DFT results

intermetallic RuCo2Ni3Al6(100) (space group P2/m, No. 10), 18.1 Å slab by DFT-PBEsol -> E_surf 2.18 J/m2
Cu2Se3Si(100) (space group Cmc21, No. 36), 5.7 Å slab by DFT (LDA) (remark: doubtful: it includes the strain energy of another functional's geometry) -> E_surf 0.40 J/m2